Simulation summary

crystal; symmetry; case; theory; remark; result
LiZn2Be2AlS6; Pna2_1, orthorhombic; (010) surface; r²SCAN; perhaps lowered by a distortion; E_surf 0.46 J m⁻²
NiIrSi4; I4_1/amd, tetragonal; -; r²SCAN; -; magnetization M 0.00 μB per atom
Zr5AgHg2; P4_2/mcm, tetragonal; neutral vacant silver site (VAg); r²SCAN; -; vacancy-induced change in total magnetic moment 0.00 μB
MgAl3B3O10; P-1, triclinic; -; r²SCAN; -; cell volume per atom 7.9 Å^3/atom